{"compound": "Pb5SnSe6", "space_group": "P-3m1", "system": "+2% uniaxial strain along [0001]", "method": "GFN1-xTB (tight binding)", "E_strained − E_unstrained [meV/atom]": 1.625, "axial stress under uniaxial loading (tensile positive) [GPa]": 1.044}
{"compound": "Sr₄CdS₅", "space_group": "I4/m", "method": "r2SCAN", "hole effective mass m_h* harmonically averaged over directions [mₑ]": 0.622}
{"compound": "YMnFeGe₂", "space_group": "I4̄m2", "system": "+1.5% biaxial strain in the (001) plane", "method": "LDA", "mean density of states in a window of roughly ±0.2 eV centred on E_F [states/eV per atom]": 0.532, "spin polarisation in the vicinity of the Fermi level [%]": -20.42, "largest local spin magnetic moment μ_spin [μ_B]": 2.121, "MCA energy (positive for easy-axis anisotropy) [meV/atom]": 0.087, "MAE per unit volume (positive for easy-axis anisotropy) [MJ/m³]": 0.896, "orbital magnetic moment μ_L of the most magnetic species [μ_B]": 0.028}
{"compound": "Mg₇CdSi₄", "space_group": "P4̄3m", "system": "+2.25% shear strain between [110] and [001]", "method": "PBEsol", "E_strained − E_unstrained [meV/atom]": 1.350, "stress in shear [GPa]": 0.937}